When AlInNSb [P3m1] is calculated with LDA, the volume is 20.6 Å^3/atom.

When Li2NbO6Sb [R-3] is calculated with PET-OMAD-S (machine-learned potential), the B0 is 140 GPa.

When CuPt-ordered AsIn2P (uniaxial strain ε = +1% along [0001]) is calculated with HSE03, the calculated Eg (direct) is 0.616 eV.

When Ga (elemental gallium) [Cmce] is calculated with r2SCAN, the electronic DOS in a window of about ±0.4 eV centered on the Fermi energy is 0.192 states/eV per atom.

When Li2NbO6Ta [R-3] (sheared by +3% between the [11-20] and [1-100] axes) is calculated with HSE06@PBE, the calculated Eg (direct) is 4.792 eV.

When K2CuCl4 [P4/mmm] is calculated with r2SCAN+rVV10 (remark: not the ground state), the heat of formation is -1.65 eV per atom. Measurements on K2CuCl4 (phase not stated) find a formation enthalpy of -1104 kJ/mol, or -1.635 eV/atom (single crystal, 298.15 K).

We ran GLLB-SC on Cl2NbS2 [C2/m] (-2.4% axial strain along [100] at fixed cross-section) and found that its hole effective mass (harmonic mean over directions) is 2.263 m_e.

When IrNi3Ru4 [Fmm2] (under biaxial strain of -3% in the (010) plane) is calculated with PBEsol, the electronic DOS in a window of about ±0.2 eV centered on the Fermi energy is 1.348 states/eV per atom, the energy difference ΔE with respect to the unstrained lattice is 42.64 meV/atom and the average in-plane normal stress (+ tensile, − compressive) is -18.70 GPa.

When B8N5P3 [P3m1] is calculated with r2SCAN+D3(BJ), the volume is 10.4 Å^3/atom.

When LiLaZn4Ge4 [P4mm] is calculated with optB88-vdW, the electronic DOS in a window of about ±0.2 eV centered on the Fermi energy is 0.196 states/eV per atom.

We ran PBEsol on ScInAl2O6 [P-3m1] and found that its average electron effective mass is 0.43 m_e.

When CuSn [P6/mmm] (+1.2% biaxial strain in the (0001) plane) is calculated with PBEsol, the a is 5.412 Å, the c-axis lattice parameter is 4.470 Å, the crystallographic density Dx is 8.007 g/cc, the mean distance to the closest neighbouring atom is 2.713 Å, the min. Sn–1NN distance is 2.706 Å and the d_max from Sn to its first coordination shell is 3.125 Å.

We ran B3LYP on ZrSiO4 (zirconium orthosilicate) [F-43m] (under biaxial strain of -1.5% in the (110) plane, other dimensions fixed) and found that its calculated electronic band gap is 6.69 eV. In experiments on unstrained ZrSiO4 (amorphous), the band gap is 6.0 eV.

When Al3Cu3MoW [Pmm2] (uniaxial strain ε = -0.8% along [100]) is calculated with LDA, the electronic DOS in a window of about ±0.2 eV centered on the Fermi energy is 0.522 states/eV per atom.

When AlCr4S8 [F-43m] (at the lattice parameters of Mo4AlS8) is calculated with WC, the electronic DOS in a window of about ±0.4 eV centered on the Fermi energy is 0.599 states/eV per atom, the spin polarization near the Fermi level is 10.78 % and the highest spin magnetic moment among all atomic sites is 2.329 μB.

We ran PBE on Co2GaNb [P4/mmm] and found that its crystallographic density Dx is 8.966 g/cc, its mean distance to the closest neighbouring atom is 2.536 Å, its a is 2.797 Å, its c-axis lattice parameter is 6.639 Å and its mean bond length between the Ga site and its 8 nearest neighbours is 2.487 Å.

When a two-dimensional (2D) nanosheet of Hf2S6Ti (ε_biax = +1.5% in plane) is calculated with PW91, the calculated electronic band gap is 0.67 eV.

We ran PBE on CuNiSn2 [P-3m1] and found that its crystallographic density Dx is 8.132 g/cc, its mean distance to the closest neighbouring atom is 2.600 Å, its a is 4.065 Å, its c-axis lattice parameter is 5.133 Å and its mean bond length between the Cu site and its 8 nearest neighbours is 2.679 Å.

When a sheet of VReS4 (-1% biaxial strain in its plane) is calculated with MACE-MPA-0 (machine-learned potential), the energy difference ΔE with respect to the unstrained lattice is 2.281 meV/atom and the mean normal membrane stress (tension positive) is -1.260 N/m.

When ErHf2Zr [Pmm2] is calculated with SevenNet-0 (machine-learned potential), the G_VRH is 9.06 GPa, the Young's modulus E in the Hill approximation is 26.25 GPa, the ν (Hill average) is 0.448, the polycrystalline P-wave velocity is 3.036 km s⁻¹, the speed of sound (shear waves, polycrystal) is 0.928 km s⁻¹ and the Debye characteristic temperature from elastic data is 108.7 K.

When AlGa2InSb4 [Pm] (under biaxial strain of -1.6% in the (001) plane) is calculated with PET-OMAD-S (machine-learned potential), the energy difference ΔE with respect to the unstrained lattice is 4.561 meV/atom and the average in-plane normal stress (+ tensile, − compressive) is -1.505 GPa.

We ran MACE-MPA-0 (machine-learned potential) on PtRe2RuSi2 [Pmn21] (under biaxial strain of +0.8% in the (010) plane) and found that its volume is 13.8 Å^3/atom.

We ran PBE on CsCdBr3 (caesium cadmium bromide) [P63/mmc] (uniaxial strain ε = -1% along [11-20]) (remark: without LO-TO splitting) and found that its top zone-centre optical mode is 168 cm^-1.

We ran LDA on BiIn2Sb [P4mm] (uniaxial strain ε = +0.75% along [100]) and found that its electronic DOS in a window of about ±0.2 eV centered on the Fermi energy is 0.280 states/eV per atom and its mean Fermi speed is 6.482 10⁵ m/s.

When FeLa2LiO6 [R-3] (under biaxial strain of -2.4% in the (0001) plane) is calculated with CHGNet 0.3.0 (machine-learned potential), the volume is 11.5 Å^3/atom.

We ran PET-OMat-S (machine-learned potential) on GaIn5N6 [P3m1] (under biaxial strain of -1.5% in the (0001) plane) and found that its volume is 15.1 Å^3/atom.

We ran PET-MAD-S 1.6 (machine-learned potential) on HfTeF2 [P4/mmm] and found that its volume is 24.0 Å^3/atom.

We ran rev-vdW-DF2 on SnGe4STe4 [R3m] (+0.75% biaxial strain in the (11-20) plane) and found that its calculated electronic band gap is 0.52 eV.

We ran PBEsol on BaCaO6Ti2 [Amm2] and found that its heat of formation is -3.24 eV per atom.

We ran PBE on B4 magnesium selenide and found that its volume is 26.9 Å^3/atom.

When NbW2MoS8 [Pmm2] (-1% biaxial strain in the (010) plane) is calculated with PBE+D3(BJ), the calculated electronic band gap is 0.00 eV.

We ran r2SCAN on GaLi2Pt [F-43m] and found that its B0 is 92 GPa.